pristine Ta(110), O atom (in CO; bonded to C, and to 2 Ta of the surface) of the adsorbed product of the step W(CO)5* → W(CO)4* + CO* (earlier: W(CO)6 dissociates at its bond to CO), 0.81 nm⁻² coverage; r2SCAN ΔSCF on r2SCAN+rVV10 geometries (remark: its lab check passed, but had no case like this; the product may have lower forms); BE(O 1s) relative to the Fermi edge with single-line experimental calibration 531.52 eV
α-cristobalite SiO2(101) with 4.9 single silanols per nm², surface O atom (bonded to Si, and to P of the adsorbate; 0.4 Å below the adsorbate-free surface's top heavy atom) beside the adsorbed product of the step O-H* + P(NMe2)3 → O-P(NMe2)2* + HNMe2, coverage 0.61 per nm²; r2SCAN ΔSCF on r2SCAN+rVV10 geometries (remark: its lab check passed, but had no case like this; the product may have lower forms); O 1s core ionization energy (relative to the vacuum level of the surface with no adsorbate, calibrated using one experimental peak) 538.03 eV; binding energy offset of the oxygen 1s photoemission peak from the substrate's own peak 0.06 eV; O 1s CLS in the initial-state approximation, relative to the substrate peak 0.46 eV; core-hole screening contribution to the O 1s BE shift relative to the substrate signal -0.40 eV